{"compound": "silicon-III", "system": "shear strain of +5.4% between the [001] and [110] directions", "method": "r2SCAN", "mean distance to the nearest neighbour [Å]": 2.318, "shortest distance from Si to its first shell of neighbours [Å]": 2.312, "longest distance from Si to its first shell of neighbours [Å]": 2.416}